1. MoNa2O6Ti [R3]: GGA-PBEsol electron effective mass m* 1.29 m0
2. HfO6Sr2Ti [Pmm2]: GGA-PBE electron effective mass m* 1.54 m0
3. high-temperature tetragonal niobium oxide phosphate, [001]–[100] shear strain: +6.75%: GGA-PBEsol electron effective mass m* 1.55 m0
4. K2Se5Sn2 [C2/c], at 3 GPa: r²SCAN electron effective mass m* 0.44 m0